First-principles data

## amorphous In-Ga-Zn oxide (In:Ga:Zn = 1:3:2), In atom (neighbours O at 2.05, 2.07, 2.10, 2.13 and 2.32 Å; nearest metal In at 3.20 Å; 4.96 Å from the defect) at an O vacancy holding one H (charge 0; as H on metal; the missing O was bonded to 2 Ga and 1 Zn; nearest metals Ga at 1.7 Å, Ga at 1.8 Å, Zn at 2.0 Å, Ga at 3.5 Å and Zn at 3.6 Å)
LAK on r2SCAN geometries results
remark: a learned potential made the glass; this form is never the stable one in HSE06
l = 0 component of the spin population in the atom's PAW augmentation sphere: 0.002 electrons
atomic p spin population (PAW sphere): 0.003 electrons
local d spin magnetization in the PAW sphere: 0.001 electrons

## gas-phase dissociative ionization e⁻ + BHEt → BEt⁺ (rearranged) + H + 2 e⁻
r2SCAN-D4//ωB97X-D3(BJ) results
remark: not checked against measurements
Eth (thermochemical, 0 K): 11.51 eV